Simulation summary

monoclinic GaI2K in Cm, No. 8; r2SCAN+rVV10; quadrupole coupling size (Ga) 6.75 MHz; highest NQR line (Ga) 3.71 MHz
La8Sn3Te4S in R-3m; r2SCAN+rVV10; calculated band gap with spin-orbit coupling 0.00 eV
cubic Al4In3Sr11 in Fm-3m, No. 225; r2SCAN meta-GGA; volume 37.6 Å³/atom
cubic Cu3ScTe4 in P-43m, No. 215; r2SCAN+rVV10; interband ε2 (0.5 eV) 23; interband ε2 (0.75 eV) 16; interband ε2 (1 eV) 6.5; interband ε2 (1.25 eV) 3.3; interband ε2 (1.5 eV) 2.0; interband ε2 (2 eV) 1.2